Calculated properties

Formula, Case, Method, Remark, Result
o-Hf0.5Zr0.5O2(100) on a-SiO2, Zr atom (bonded to 6 O at 2.13 to 2.74 Å; 1.7 Å from the defect's centre; 3.8 Å into the orthorhombic Hf0.5Zr0.5O2 from the interface) at an O vacancy (charge -2; 3.0 Å into the orthorhombic Hf0.5Zr0.5O2 from the interface) in a stack, PBEsol ΔSCF on HSE06 geometries, atoms' shifts narrowly missed their lab check; one small model of the interface; the alloy is an ordered stand-in, "Zr 3d core-level binding energy shift, referenced to the mean line inside orthorhombic Hf0.5Zr0.5O2 without the defect -1.88 eV; Zr 3d shift, initial-state part, relative to the mean line inside the defect-free orthorhombic Hf0.5Zr0.5O2 -0.92 eV; core-hole screening contribution to the Zr 3d BE shift, referenced to the average over interior sites of defect-free o-Hf0.5Zr0.5O2 -0.96 eV"
sandwich of non-crystalline ZrO2 between TiN(001) slabs (oxygen content raised by 5.2 atoms per nm²), Zr atom (bonded to 5 O at 2.05 to 2.18 Å and 1 N at 2.72 Å; 2.4 Å from the defect's centre; 2.7 Å into the amorphous ZrO2 from the electrode's outer plane) at an O vacancy (1.9 Å into the amorphous ZrO2 from the electrode's outer plane) in a stack, r2SCAN ΔSCF, "atoms' shifts narrowly missed their lab check; one small model of the interface; a lower structure may be missing; a final state screened by an electron from the metal, up to 1 eV under the poorly screened one", ΔEB(Zr 3d) relative to the same atom in the defect-free system -0.46 eV